First-principles data

amorphous InGaZnO4 of low density (5.24 g/cm³), O atom (of a hydroxyl; neighbours Zn at 1.97 Å (which has 4 O), In at 2.12 Å (4 O), In at 2.49 Å (6 O); H at 0.975 Å; 0.97 Å from the defect) at interstitial H (charge +1; as a hydroxyl; nearest metals Zn at 2.4 Å, In at 2.6 Å, In at 2.9 Å, In at 3.1 Å and Ga at 3.2 Å) by LAK on r2SCAN geometries (remark: such values missed their lab check; a learned potential made the glass) → ¹⁷O quadrupolar coupling constant C_Q -6.67 MHz, quadrupole asymmetry parameter η 0.44